Calculated properties

At the HSE06 hybrid DFT level, InGa3As2Sb2 in #160 (+3% (11-20) biaxial strain, out-of-plane dimension fixed) shows an energy relative to the unstrained structure of 20.67 meV/atom and a mean in-plane stress (negative in compression) of 3.651 GPa.
According to r2SCAN meta-GGA, the barium strontium cadmium oxide BaSr2Cd2O5 in #12 has a theoretical density of 6.361 g/cm³, a nearest-neighbor distance averaged over all atoms of 2.430 angstrom, a lattice parameter along the a axis of 11.75 angstrom, a unit-cell edge length b of 3.547 angstrom, a lattice parameter c of 8.774 angstrom and a β (conventional cell) of 118.2 °.
At the HSE06 hybrid DFT level, LaAu4Pd intermetallic in #216 (remark: without LO-TO splitting) shows an ω_max(Γ) of 213 cm^-1.
According to DFT (PBEsol), Al5N2P3 in #160 has a lowest zone-centre optic mode frequency (negative when imaginary) of 69.39 cm^-1.
According to DFT (PBEsol), Be2SSe in #122 (-0.8% strain applied along the [100] axis) has a lowest zone-centre optic mode frequency (negative when imaginary) of 156.2 cm^-1, a lattice thermal conductivity at 300 K, averaged over x, y and z of 58.63 W/mK, a κ_ph(300 K) perpendicular to the c axis of 57.36 W/mK, a c-axis κ_lat at 300 K of 61.16 W/mK and a mean phonon thermal conductivity κ_ph at 300 K, excluding phonon-isotope scattering of 75.52 W/mK.
According to r2SCAN meta-GGA, the platinum nickel silicide PtNi2Si4 in #166 has a lattice parameter along the a axis of 3.668 angstrom, a lattice parameter c of 24.43 angstrom, a theoretical density of 7.432 g/cm³, a nearest-neighbor distance averaged over all atoms of 2.340 angstrom, a shortest Pt–neighbor distance in the first coordination shell of 2.515 angstrom and a maximum distance from Pt to its first-shell neighbors of 2.551 angstrom.
At the r2SCAN meta-GGA level, the lanthanum silver oxide LaAgO3 in #40 (remark: doubtful) shows a conduction-band effective mass of 2.45 m_0.
At the HSE06 hybrid DFT level, Li10N3Br in #187 shows a calculated bandgap of 2.53 eV.
According to rVV10, ThSe2Cl2 in #12 (remark: without LO-TO splitting) has an ω_max(Γ) of 264 cm^-1.
According to r2SCAN meta-GGA, the titanium indium boride Ti3InB in #221 has a theoretical density of 5.557 g/cm³, a nearest-neighbor distance averaged over all atoms of 2.337 angstrom, a lattice parameter along the a axis of 4.317 angstrom and a mean Ti-site bond distance (CN = 2) of 2.159 angstrom.
According to HSE06 hybrid DFT, the hafnium vanadium nitride Hf2VN3 in #71 has a ΔH_f of -1.70 eV atom⁻¹.
According to PBEsol+D3, NaCl-type magnesium selenide (uniaxially strained by +2.4% along [001], zero transverse strain) has an energy relative to the unstrained structure of 4.730 meV/atom and a uniaxial stress (+ tensile, − compressive) of 3.020 GPa.